DFT results

[PBE0-D3(BJ)//ωB97X-D3(BJ)] gas-phase dissociative electron attachment e⁻ + AlMe2I → AlMeI⁻ + CH3 (remark: not checked against measurements): thermochemical threshold at 0 K = 1.66 eV
[rev-vdW-DF2] CH₂CCH₂(ads) → CH₂CCH(ads) + H(ads) on the Ru(101̄1) surface: TS C···H distance (bond cleavage) = 1.55 Å, ν‡ (magnitude of the imaginary frequency, fixed slab) = 777 1/cm, total net Bader charge of the adsorbed species in the TS geometry = -0.61 e, E_ZPE(TS) − E_ZPE(IS) = -0.06 eV
[HSE06-D3(BJ)//r²SCAN+rVV10] clean Si0.5Ge0.5(001)-2×1, strained to the lattice of Si (−2.0%), reaction AsH3(g) → AsH2* + H* (dissociative adsorption; AsH2 goes to the Ge atom and H to the Si atom) at the two atoms of one dimer (bare Si and bare Ge), 2.36 nm² cell (remark: r2SCAN+rVV10 missed its lab check on barriers; a higher saddle may lie on the way; one random arrangement of the alloy; the adsorbed state is at another site): energy barrier measured from the adsorbed state = 1.28 eV
[PBEsol on r²SCAN geometries] an extra In atom in amorphous Ta36Si14N50, relaxed from the largest voids, mean over sites (remark: the same calculation in r2SCAN missed its lab check; a learned potential made the glass; other atoms move most in some hops; the glass settled further at some sites; single hops understate the barrier to diffusion): minimum migration energy for one hop = 1.90 eV, solution energy at the saddle point of the lowest-barrier hop, relative to bulk In = 3.08 eV